Simulation summary

compound & symmetry & system & functional & calculated band gap E$_{g}$ [eV] & lab value \\
\hline
rhombohedral ordered AlP$_{0.4}$As$_{0.2}$Sb$_{0.4}$ & R3m & ordered R3m structure with 29% unlike-atom pairs & DFT (PBEsol) & 0.27 & - \\
trigonal Cu$_{2}$Mg$_{2}$Ca$_{3}$As$_{4}$ & P-3m1 & - & vdW-DF-C09 & 0.43 & - \\
NiAs-type barium oxide & - & (11-20)-plane biaxial strain: -1.6% & HSE06 hybrid DFT & 3.82 & unstrained BaO (NaCl structure, Fm-3m): band gap = 3.98 eV (2 K, direct, at X) \\
monoclinic SnGa$_{2}$Co$_{3}$Ge & C2/c & ferromagnetic configuration & HSE06 hybrid DFT & 0.00 & - \\
cubic Fe$_{3}$Ge & Pm-3m & under uniaxial strain of -1% in the [001] direction & PBEsol+DMFT & 0.00 & - \\
BaCrO4 & I41/a & -1.5% uniaxial strain along [100], other dimensions held & HSE06 hybrid DFT & 3.89 & unstrained BaCrO4 (Pnma): band gap = 2.63 eV \\
Ir3RuO8 & Immm & - & HSE06 hybrid DFT & 0.00 & - \\
trigonal Se & P3121 & +0.75% shear strain between [0001] and [1-100] & DFT-LDA & 1.14 & unstrained Se (P3121): band gap = 1.74 eV \\
TiAu4 & I4/m & +1% biaxial strain in the (001) plane & HSE06 hybrid DFT & 0.00 & - \\
TiS3 & P21/m & +5.4% shear strain between [100] and [010] & r2SCAN+D3(BJ) & 0.35 & unstrained TiS3 (P21/m): band gap = 1.3 eV \\
orthorhombic CuPd$_{5}$ & Cmmm & - & SOGGA & 0.00 & - \\
C3H6N10O3 & P1 & at 2 GPa & DD-r2SCANH & 3.14 & - \\
Ag2GeS2Te & Imm2 & +3% shear strain between [001] and [100] & SCAN & 0.32 & - \\
2H-copper aluminum oxide & P6$_{3}$/mmc & under uniaxial strain of +0.8% in the [11-20] direction & DD-r2SCANH & 3.82 & - \\
rhombohedral Pb$_{4}$MgS$_{3}$Se$_{2}$ & R3m & - & HSE06 hybrid DFT & 1.13 & - \\
tetragonal GaIn$_{2}$BSb$_{4}$ & I-42m & - & MS1 & 0.00 & - \\
orthorhombic ordered Sn$_{0.25}$Si$_{0.25}$Ge$_{0.5}$ & Pmc2$_{1}$ & - & HSE06 hybrid DFT & 0.38 & - \\
PdF2-type nickel fluoride & Pa-3 & up-up-down-down magnetic structure & DD-RSH-CAM & 8.75 & NiF2 (P42/mnm): band gap = 9.0 eV \\
cubic perovskite rubidium calcium hydride & - & (001)-plane biaxial strain: +0.8% & DFT (PBEsol) & 3.05 & - \\
tetragonal Ti$_{2}$HfPb$_{3}$O$_{9}$ & P4/mmm & at a pressure of 1.5 GPa & DFT (PBEsol) & 1.60 & - \\
C6H9FO4 & P212121 & at 2 GPa & revM06 & 8.01 & - \\
rhombohedral In$_{2}$AgAu$_{2}$Pt & R3m & - & BLYP & 0.00 & - \\
tetragonal AgRbC$_{2}$ & P4$_{2}$/mmc & using the CsAgC$_{2}$ cell parameters & HSE12s & 3.93 & - \\
monoclinic Sn$_{3}$MoS$_{6}$Se$_{2}$ & Pm & - & MGGAC & 0.00 & - \\